## rhombohedral Ba2MgAu(11-20) surface (No. 160), 14.2 Å thick film
r²SCAN+SOC results
density of states within about 0.2 eV of the Fermi level: 0.895 states/eV per atom

## orthorhombic Y6PtZn5(0 1 0) surface (No. 65), 7.4 Å thick film
HSE12s results
density of states within about 0.2 eV of the Fermi level: 0.775 states/eV per atom

## Nb3Ag2 (I4/mmm)
hybrid DFT (HSE06) results
density of states within about 0.2 eV of the Fermi level: 0.529 states/eV per atom

## orthorhombic Zr2TiRh3(0 0 1) surface (No. 71), 21.9 Å thick film
DFT-PBEsol results
density of states within about 0.2 eV of the Fermi level: 0.540 states/eV per atom

## tetragonal MgPt5Al2(1 0 0) surface (No. 139), 10.0 Å thick film
HSE12 results
density of states within about 0.2 eV of the Fermi level: 0.272 states/eV per atom

## CmAs, slab cut parallel to the (001) plane, ~12 Å thick, outermost Cm replaced by Y
hybrid DFT (HSE06) results
density of states within about 0.2 eV of the Fermi level: 0.037 states/eV per atom
spin polarisation near the Fermi level: 75.91 %
largest spin moment on one atom: 6.811 μB

## CrPd4 (I4/m), (001) surface, 3.9 Å film
HSEsol results
remark: not the ground state
density of states within about 0.2 eV of the Fermi level: 0.365 states/eV per atom
spin polarisation near the Fermi level: 29.04 %
largest spin moment on one atom: 3.661 μB

## MgHfNiZn (F-43m), (110) surface, 6.7 Å film
vdW-DF-cx results
density of states within about 0.2 eV of the Fermi level: 0.780 states/eV per atom